Simulation summary

Formula  Symmetry  System  Functional  Remark  Result
zinc-blende aluminum arsenide  F-43m  As vacancy (V_{As}), total spin moment of 0 μB in the +3 charge state and 1 μB in the +2 charge state  DD-r2SCAN  one charge is never the lowest (negative U); such values missed their lab check  E(q = +3, Req of q = +2) − E(q = +3, Req of q = +3) 0.59 eV; SHR in charge state +3, from the geometry of charge state +2 29; effective phonon energy at charge +3, +3/+2 configuration coordinate 20 meV; E(q = +2, Req of q = +3) − E(q = +2, Req of q = +2) 0.47 eV; SHR in charge state +2, from the geometry of charge state +3 23; effective phonon energy at charge +2, +3/+2 configuration coordinate 19 meV
α-Al2O3(0001), hydroxylated, 15.3 bridging OH groups/nm²  -  reaction Co(CO)3(NO) → Co(CO)2(NO)* + CO (neutral ligand's displacement), surface cell area 1.37 nm²  HSE06-D3(BJ)//r2SCAN+rVV10  not checked against measurements; its electronic state is in doubt  adsorption energy before reaction, E(adsorbed) − E(separated) -0.56 eV; ΔE_rxn from the separated reactants to the separated products 0.27 eV; E(separated products, best site found) − E(separated reactants) 0.20 eV; reaction energy from separated reactants to adsorbed products, before desorption 0.02 eV; ΔE_des of the gaseous product 0.25 eV
Sb_3 on Ru(0001)-(2×2)-O (0.25 ML, hcp sites)  -  not reacted with the substrate  DFT (PBEsol)  the same calculation in r2SCAN+rVV10 missed its lab check  heaped or upright minus flat-lying energy difference 2.59 eV
SiO2(101) (α-cristobalite, 4.9 single silanols/nm²)  -  loss peak (mostly the O-H stretch of hydrogen-bonded OH bonded to Si) in the infrared difference spectrum (after less before, reacting groups only, field normal to the surface, 20 cm-1 line width) of the step O-HfCl3* + HCOOH → O-HfCl2(O2CH)* + HCl (earlier: HfCl4 binds at O-H and loses Cl as HCl), 1.6 nm² supercell  r2SCAN+rVV10  not checked against measurements; the product may have lower forms  IR band strength lost per cell, taken as that of one line with the same peak amplitude 110 km/mol
HZO  Pc  Mg–Ta defect pair (Mg_{Hf}–Ta_{Hf}), polar orthorhombic phase, Hf and Zr in alternate (001) planes, charge -2, spin 1/2, about C1 symmetry, nucleus: Mg with 6 O at 2.07 to 2.30 Å, part of the defect, 3.59 Å from the atom with the most spin  HSE06 hybrid DFT  the isotropic part lacks core polarization  ²⁵Mg HFC principal component Aii (smallest in magnitude) 0.10 MHz; ²⁵Mg HFC principal component Aii (middle in magnitude) 0.11 MHz; largest-magnitude principal value of the ²⁵Mg hyperfine tensor -0.18 MHz
a-InGaZnO4 at a low density of 5.24 g/cm³  -  O atom (bonded to 1 Ga and 2 Zn; 3.42 Å from the defect) at interstitial H (charge -1; as a hydroxyl; nearest metals Zn at 2.6 Å, In at 2.7 Å, Ga at 3.4 Å, Ga at 3.5 Å and Zn at 3.6 Å)  HSE06 on r2SCAN geometries  such values missed their lab check; a learned potential made the glass; metals trap two of the electrons, and in HSE06 such forms are almost never as stable as charge +1; includes a lasting rearrangement of the glass  ¹⁷O quadrupole coupling constant (C_Q) 5.29 MHz
bare Ge(100), with buckled dimers (p(2×2))  -  surface Ge atom (bonded to 3 Ge, and to O of the adsorbate; 0.6 Å below the adsorbate-free surface's top heavy atom; one of 2 alike) beside intact adsorbed O2, coverage 0.78 per nm²  HSE06 ΔSCF on r2SCAN+rVV10 geometries  a 3p hole stands in for the 3d one; at best metastable, as a reacted form is lower  BE(Ge 3d5/2) relative to E_vac of the surface prior to adsorption (single-line experimental calibration) 33.94 eV; ΔEB(Ge 3d5/2) relative to the substrate line 0.11 eV
MgO2Zn  Pmc21  Pt substitutional on Zn (Pt_{Zn}), ordered alloy  HSE06 hybrid DFT  -  dNN(Pt–O) at q = +2 2.01 Å; distance of the Pt atom from the lattice site, charge +2 0.28 Å; dNN(Pt–O) at q = +1 2.05 Å; distance of the Pt atom from the lattice site, charge +1 0.39 Å; dNN(Pt–O) at q = 0 2.06 Å; distance of the Pt atom from the lattice site, charge 0 0.35 Å
titanium carbide  Fm-3m  Fe_{i} diffusion  RPBE on r2SCAN geometries  not checked against measurements  Em (3D) 0.82 eV; solution energy at the highest saddle point, relative to bulk Fe 6.43 eV
t-ZrO2 (P42/nmc)  -  epitaxially strained to the (101) plane of the polar phase at -3% biaxial strain, in its own lowest-energy orientation  HSE06 on r2SCAN+rVV10 geometries  not checked against measurements  offset of the highest occupied level from that of the polar Pca2_1 film, aligned at the anions -0.05 eV; conduction band minimum relative to that of the polar Pca21 film (aligned at the anions) 0.17 eV
rutile germanium dioxide  -  Cu substitutional on Ge (Cu_{Ge}), charge 0, spin 3/2, about Cs symmetry, nucleus: O with 2 Ge at 1.84 to 1.86 Å and 1 Cu at 1.93 Å, 1.93 Å from the atom with the most spin  HSE06 hybrid DFT  -  site-projected net spin of p character (PAW sphere) 0.131 electrons
amorphous Ga-Zn oxide (Ga:Zn = 1:5)  -  O atom (neighbours Zn at 1.95 Å (which has 4 O), Zn at 1.96 Å (4 O), Zn at 2.00 Å (4 O), Ga at 2.11 Å (5 O)), defect-free, quenched sample 3  HSE06 ΔSCF on r2SCAN geometries  not checked against measurements; a learned potential made the glass  O 1s XPS binding energy shift vs. the mean over O atoms in the defect-free film 0.16 eV
Cu  Fm-3m  Br trapped at a vacancy, vacancies in equilibrium, under 1 bar of Br2, if no compound forms  PBEsol on rescaled r2SCAN geometries  not checked against measurements  base-10 logarithm of the solid solubility of bromine at 100 °C in atoms per matrix atom -31.1; base-10 logarithm of the solid solubility of bromine at 400 °C in atoms per matrix atom -19.0; base-10 logarithm of the solid solubility of bromine at 800 °C in atoms per matrix atom -13.4
clean rutile TiO2(110) surface  -  top Ti atom (originally bonded to 5 O) carrying 2 SCH3 (the surface has 2 H on its O atoms), surface unit cell of 1.15 nm²  r2SCAN+rVV10  a state may be metastable; sensitive to the slab's thickness  q_Bader(Ti) 2.19 e; total Bader charge of the ligands -0.82 e; displacement of the Ti atom away from the surface 0.59 Å; shortest titanium–surface bond length 1.97 Å; remaining surface coordination of the Ti atom, ligands excluded 5
initially clean Mo(110) with 7.2 N atoms added per nm²  -  recoil ejection of N from the surface, N knocked outward at 0° to the surface normal, no atom higher, 3 N-Mo bonds to the substrate, 0.84 nm² supercell at 0 K  PBEsol on r2SCAN geometries  the same calculation in r2SCAN missed its lab check on differences between elements' cohesive energies  vertical dissociation energy for removing a neutral nitrogen atom at fixed geometry 7.19 eV
extra carbon atom in an interstitial position near the Al2O3/SiC(0001) boundary (4H polytype)  -  d = 0.6 Å into a-Al2O3, interface 2 (4H-SiC C face, (000-1)), 1C+1O bonded at charge +2, 1Al+1C+1O bonded at charge -4  HSE06 hybrid DFT  one site in one model; this method missed its lab check  C-13 isotropic hyperfine constant (A_iso) on the maximum-spin atom, charge state -1 249.4 MHz
amorphous In-Ga-Zn-O (In:Ga:Zn = 2:1:2)  -  O atom (bonded to 1 Ga and 3 Zn at 1.91 to 2.08 Å), non-defective cell, melt-quench realization 7  r2SCAN meta-GGA  such values missed their lab check; a learned potential made the glass  ¹⁷O quadrupole coupling constant (C_Q) -2.47 MHz; η (EFG) 0.77
beta-silicon nitride  -  Ti–H defect pair (Ti_{Si}–H_{i}), spin-polarized, total moment 1 μB at charge state 0 and 0 μB at charge state -1, not the lowest-energy structure but a metastable one at charge state 0  HSE06 + one-dimensional multiphonon theory  a lower electronic state was found; one vibration describes it poorly; near or past the s-wave limit, so it only shows fast capture; such values missed their lab check badly, and real capture can be far faster  direct multiphonon-emission cross section for conduction-band electron capture at room temperature, q = 0 5.1e-14 cm²; direct multiphonon-emission cross section for conduction-band electron capture at 150 K, q = 0 7.3e-14 cm²; direct multiphonon-emission cross section for conduction-band electron capture at 450 K, q = 0 4.1e-14 cm²; electron trapping coefficient at room temperature via direct multiphonon emission, trap charge state 0 prior to capture 7.1e-07 cm³/s; activation energy of the electron capture cross-section near 300 K, charge state 0 -0.01 eV
SiHCl3* dissociation to SiHCl2* + Cl* on the (100) face of Ni-terminated δ-Ni2Si, axes chosen so that b < a < c, carrying 13.4 Si per nm²  -  1.05 nm² surface supercell  RPBE//rev-vdW-DF2  not checked against measurements; the surface itself rearranges  energy change of the surface reaction, each species adsorbed on its own -1.37 eV
amorphous In-Ga-Zn-O (In:Ga:Zn = 1:1:2)  -  O atom (of a hydroxyl; neighbours Ga at 1.93 Å (which has 4 O), Zn at 2.06 Å (4 O), In at 2.31 Å (6 O); H at 0.982 Å; 0.98 Å from the defect) at interstitial H (charge +1; as a hydroxyl; nearest metals Ga at 2.4 Å, Zn at 2.5 Å, Ga at 2.7 Å, Zn at 2.8 Å and In at 2.9 Å)  r2SCAN ΔSCF  a learned potential made the glass; without the cell's charged background, about 0.2 eV higher per unit of positive charge  O 1s XPS binding energy shift vs. the mean over O atoms in the defect-free film 2.36 eV
hafnon (hafnium silicate)  -  Mn substitutional on Hf (Mn_{Hf}), charge -1, spin 2, about C2v symmetry, nucleus: O with 1 Si at 1.60 Å and 1 Hf at 2.01 Å, 2.58 Å from the atom with the most spin, mean of 2 alike  HSE06 hybrid DFT  -  ¹⁷O HFC principal value Aii (lowest in magnitude) -2.00 MHz; ¹⁷O A-tensor eigenvalue of intermediate magnitude -2.11 MHz; largest-magnitude principal value of the ¹⁷O hyperfine tensor -6.14 MHz; core-polarization contribution to the ¹⁷O isotropic hyperfine coupling constant 0.64 MHz
zircon-type ZrSiO4  -  Y substitutional on Zr (Y_{Zr}), charge 0, spin 1/2, about C1 symmetry, nucleus: O with 1 Si at 1.60 Å, 1 Zr at 2.16 Å and 1 Y at 2.37 Å, 2.46 Å from the atom with the most spin  HSE06 hybrid DFT  the defect's images may have set the spin's place  site-projected net spin of p character (PAW sphere) 0.065 electrons
a Se vacancy with added F near the interface of amorphous Al2O3 on monolayer WSe2  -  1.6 Å into the monolayer WSe2 from interface 1  r2SCAN+rVV10  one site in one model; one charge is only metastable; includes a wider rearrangement of the stack; the same calculation in HSE06 missed its lab check  energy separation from the monolayer WSe2 VBM up to the (0/-1) transition level -0.46 eV
AlMo3  Pm-3n  Co substitutional on Al (Co_{Al})  PBEsol on r2SCAN geometries  not checked against measurements  defect formation energy of dissolved Co, chemical potentials fixed by bulk Co and bulk Al 1.45 eV